Simulation summary

| formula | system | method | remark | result |
|---|---|---|---|---|
| atomic H adsorbed on Rh(111) precovered with 11.9 H per nm² | 1.01 nm² cell | optB88-vdW//rev-vdW-DF2 | the same calculation in rev-vdW-DF2 missed its lab check on clean surfaces | energy of formation from H$_2$(g) -0.39 eV; change in adsorption energy relative to the clean surface (positive = weaker binding) 0.07 eV |
| cyclic CCCH$_2$CH$_2$CCCHCH adsorbed on the Ru(0001) surface | - | optB88-vdW//rev-vdW-DF2 | the same calculation in rev-vdW-DF2 missed its lab check | formation energy (reference species: CH$_4$(g), H$_2$(g)) 7.62 eV |